Calculated properties

With r2SCAN meta-GGA, we obtain for Pb substituting for As (next to 1 As, 2 Co and 1 Fe) in FeCoAs4 (P2/m) (1 in 16) (remark: doubtful) a spin polarisation near the Fermi level of -5.77 %, a net spin moment of the cell of 3.005 μB and a largest spin moment on one atom of 1.964 μB.

Calculations on trigonal MnCu3Al6(11-20) surface (P3m1) (4.1 Å thick) with GGA-PBEsol yield a spin polarisation near the Fermi level of -32.32 % and a largest spin moment on one atom of 3.221 μB.

With vdW-DF2, we obtain for a gold-for-nickel substitution (Au_Ni) (site 2 of 2) in hexagonal Pt2Ni3Cu5 (P-6m2) (16.7% Au-doped) (remark: doubtful: the cells may be in different spin or electronic states, so their differences needn't come from the stated change) a spin polarisation near the Fermi level of -7.80 % and a net spin moment of the cell of 0.531 μB.

Calculations on orthorhombic Fe2CoNi3(0 1 0) surface (Cmmm) (5.2 Å thick) with r2SCAN+rVV10 (remark: doubtful) yield a spin polarisation near the Fermi level of -72.70 %.

With r2SCAN meta-GGA, we obtain for a neutral Te-on-S antisite (site 6 of 7) in Mo2V2S7Te (P3m1) (36-atom cell) a spin polarisation near the Fermi level of -36.28 %, a net spin moment of the cell of 5.567 μB and a largest spin moment on one atom of 0.970 μB.

With r2SCAN+rVV10, we obtain for Ru substituting for Re in KReBr6 (R-3) (1 in 4) a spin polarisation near the Fermi level of 41.01 %.

With TM, we obtain for rhombohedral TiCr3Te8 (R-3m) (remark: doubtful: differences from other cells or methods may come from unequal k-meshes, smearings or other settings) a spin polarisation near the Fermi level of 37.30 %.

Calculations on hexagonal FePt3 (P6_3/mmc) with HISS (remark: doubtful) yield a spin polarisation near the Fermi level of -30.28 %.

Calculations on an iron-for-silicon substitution (Fe_Si) in hexagonal Hf5Si3 (P6_3/mcm) (substitution level 1/12) with r2SCAN meta-GGA yield a spin polarisation near the Fermi level of -0.99 %.

With r2SCAN meta-GGA, we obtain for orthorhombic ordered Mn2Ga0.5Al0.5(1 0 0) surface (Cmmm) (5.8 Å thick) (remark: doubtful) a spin polarisation near the Fermi level of -30.33 %.

With r2SCAN meta-GGA, we obtain for a chromium-for-platinum substitution (Cr_Pt) in cubic PtCu3 (Pm-3m) (substitution level 1/8) a spin polarisation near the Fermi level of 6.32 %, a net spin moment of the cell of 4.621 μB and a largest spin moment on one atom of 3.640 μB.

With GGA-PBEsol, we obtain for a niobium-for-vanadium substitution (Nb_V) in a sheet of VSe5 (substitution level 1/6) a spin polarisation near the Fermi level of 31.18 %, a net spin moment of the cell of 4.234 μB and a largest spin moment on one atom of 0.970 μB.

Calculations on cubic Rb2OsF6 (Fm-3m) with r2SCAN meta-GGA (remark: doubtful: the run may have ended in a false, metastable or unconverged electronic or spin state) yield a spin polarisation near the Fermi level of -100 %.

With HSE06 hybrid DFT, we obtain for tetragonal MnCo3Al4(1 1 0) surface (P4/mmm) (4.0 Å thick) (remark: doubtful) a spin polarisation near the Fermi level of 5.86 %.

Calculations on ErCrO4 (I41/a) with GGA-PBEsol (remark: doubtful: differences from other cells or methods may come from unequal k-meshes, smearings or other settings) yield a spin polarisation near the Fermi level of -39.77 %.

With r2SCAN meta-GGA, we obtain for Sb substituting for Cr (next to 5 Cr and 7 Ga) in Cr3Ga4 (C2/m) (1 in 18) a spin polarisation near the Fermi level of 3.63 %, a net spin moment of the cell of 56.75 μB and a largest spin moment on one atom of 3.589 μB.

Calculations on VNbO4 (Cm) with GGA-PBEsol yield a spin polarisation near the Fermi level of 58.20 % and a largest spin moment on one atom of 1.280 μB.

Calculations on a chromium-for-copper substitution (Cr_Cu) in L12 PdCu3 (substitution level 1/24) with r2SCAN meta-GGA (remark: doubtful) yield a spin polarisation near the Fermi level of 15.17 %, a net spin moment of the cell of 3.792 μB and a largest spin moment on one atom of 3.487 μB.

With mTASK, we obtain for tetragonal Ru2CoAl3(1 0 1) surface (P4/mmm) (8.4 Å thick) a spin polarisation near the Fermi level of -22.62 % and a largest spin moment on one atom of 1.374 μB.

Calculations on a cobalt-for-tin substitution (Co_Sn) in ζ′-Au5Sn (substitution level 1/4) with DFT-LDA yield a spin polarisation near the Fermi level of -29.54 %, a net spin moment of the cell of 1.953 μB and a largest spin moment on one atom of 1.850 μB.

Calculations on Heusler FeCo2Ge (Fm-3m) with r2SCAN+rVV10 (remark: doubtful) yield a spin polarisation near the Fermi level of 26.04 %.

Calculations on a neutral missing arsenic atom (v_As) in cubic Yb4Rh7As6 (Im-3m) (34-atom host supercell) with GGA-PBEsol (remark: doubtful) yield a spin polarisation near the Fermi level of -24.36 %.

With HSE06 hybrid DFT, we obtain for CoPd4 (C2/m) a spin polarisation near the Fermi level of -54.35 % and a largest spin moment on one atom of 2.447 μB.

Calculations on the (100) surface of CoGe (Pnma) (10.7 Å film) with r2SCAN meta-GGA yield a spin polarisation near the Fermi level of -31.18 % and a largest spin moment on one atom of 1.686 μB.